r2SCAN+rVV10 predicts that SnNbF7 in P21/m, no. 11 has a hole density of states mass of 9.0 m_e, an effective density of valence states at 300 K of 6.8e+20 per cm³ and a distance to the next valence band of 0.02 eV.